formula, symmetry, theory, net spin moment [μB/atom]
AlCoFeSi, Pmmm, r²SCAN, 0.04
Zn₃TiMg, P-1, r²SCAN, 0.00
ScMnY₂S₆, P2₁/c, r²SCAN, 0.00
Mn₃YCa₂O₉, Pnma, r²SCAN+U, 0.67
BiScCa, P4/nmm, r²SCAN+rVV10, 0.00
V₂YSi₂, I4/mmm, r²SCAN, 0.00
CoFe₈, I4/mmm, r²SCAN, 2.56
Ti₃ULi₄S₈, R-3m, r²SCAN, 0.00
NpCd₃O₆, R-3, r²SCAN, 0.00
Cr₃Na₃GeSe₈, R-3m, r²SCAN, 0.00
Ga₂Ni₄V₃, P-3m1, r²SCAN, 0.00
Pu₂CsCl₅, Immm, r²SCAN+rVV10, 1.50
MnCuLaSe₃, P2₁/m, r²SCAN, 0.00
RuK₂OF₄, Pbam, r²SCAN, 0.00
Gd2Cu2O2TeSe, P4mm, r²SCAN, 0.00
Pt₃FeO₈, P6₃mc, r²SCAN, 0.33
TlCoTaS3, P21/m, r²SCAN, 0.20
ZnMnO₅P, C2/c, r²SCAN+U, 0.00
C₁₀H₁₈MnN₄O₁₀, C2/m, r²SCAN+U+rVV10, 0.12
TiK₃F₆, P-1, r²SCAN+U, 0.10
YMn2GeN, Cmcm, r²SCAN, 0.00
Ni₂CoMo, Cmcm, r²SCAN, 0.00
GaFe₆B₂, Immm, r²SCAN, 1.60
Pt₇Ni₂Ca₃, R-3m, r²SCAN, 0.00